Calculated properties

With HSE06, we obtain for the gold chromium selenide AuCrSe₂ [R3m] a calculated band gap of 0.6 eV. Calculations on W2NbRu2Cu [P4mm] with r²SCAN yield a calculated band gap of 0.0 eV. Calculations on beta-cristobalite-type GeO₂ [I-42d] ((001)-plane biaxial strain: +3%) with DD-RSH-CAM yield a calculated band gap of 8.4 eV. Measurements on unstrained GeO2 (rutile, P42/mnm) find a band gap of 4.6 eV. With OFR2, we obtain for the hafnium selenide HfSe₃ [P2₁/m] (+1.5% strain applied along the [010] axis) a calculated band gap of 0.5 eV. Experimentally, unstrained HfSe3 (ZrSe3 type, P21/m) has an optical gap of 1.02 eV (diffuse reflectance spectroscopy). With PBEsol, we obtain for Ta2NiIrPt2Zn2 [C222] (+0.8% biaxial strain in the (001) plane) a calculated band gap of 0.0 eV. Calculations on CoTeI [Pmmn] (+2.4% strain applied along the [100] axis) with LDA yield a calculated band gap of 0.0 eV. Calculations on intermetallic CaLa₂Mg [P4mm] (at the lattice parameters of CaLa₂Zn) with HISS yield a calculated band gap of 0.0 eV. With revM06, we obtain for the strontium titanium tin oxide Sr₂TiSnO₆ [I4/m] a calculated band gap of 7.0 eV. Calculations on the barium gold arsenide Ba₂AuAs [R3m] with PBEsol yield a calculated band gap of 0.6 eV. Calculations on Ga5Al2SbAs6 [R3m] with GW (G₀W₀@HSE06) yield a calculated band gap of 1.0 eV. Calculations on the niobium vanadium ruthenium carbide NbVRuC [P-6m2] with HSEsol yield a calculated band gap of 0.0 eV. With BLYP, we obtain for the yttrium hafnium oxide Y₂Hf₂O₇ [C2/m] a calculated band gap of 4.5 eV. With SCAN+rVV10, we obtain for akimotoite (MgSiO₃) a calculated band gap of 7.1 eV. In experiments on MgSiO3 (enstatite, Pbca), the band gap is 8.8 eV (300 K, normal-incidence specular reflectance). With TPSS, we obtain for Ruddlesden-Popper Ba₂SnO₄ [I4/mmm] (+0.5% strain applied along the [001] axis) a calculated band gap of 3.0 eV. Calculations on the calcium vanadium oxide CaVO₃ [R-3c] with MS-PBEl yield a calculated band gap of 0.0 eV. With DD-RSH-CAM+SOC, we obtain for InAl₄P₄As [R3m] a calculated band gap of 2.0 eV. Calculations on Ti₃Pt₃Ge₂C [I-4m2] with PBEsol0 yield a calculated band gap of 2.2 eV. With HSE06, we obtain for Cd₃In₃P₃Se₂S [Cm] a calculated band gap of 1.4 eV. Calculations on NbMoS₃Se [P3m1] (+1.5% strain applied along the [11-20] axis) with HSEsol yield a calculated band gap of 0.0 eV. Calculations on the cesium rubidium beryllium arsenide Cs₂Rb₂BeAs₂ [R-3m] with HSE06 yield a calculated band gap of 1.3 eV. With HSE06, we obtain for intermetallic RuCo₃Ni₂ [P3m1] a calculated band gap of 0.0 eV. With DD-RSH-CAM, we obtain for the indium gallium phosphide In₂GaP₃ [P3m1] ((0001)-plane biaxial strain: -0.75%) a calculated band gap of 1.3 eV. With PBEsol, we obtain for the zirconium sulfide Zr₂S [P6₃/mmc] a calculated band gap of 0.0 eV. With HLE16, we obtain for the lanthanum scandium indium nitride LaSc₂In₂N₅ [C2/m] a calculated band gap of 1.7 eV.